Simulation summary

- PbGe2Si2 in #160: PET-OMAD-S (machine-learned potential) ΔHf 0.2 eV/atom
- AgSrF4 in #140: DFT-r2SCAN lowest optical phonon frequency at Γ (imaginary shown as negative) 77.18 cm⁻¹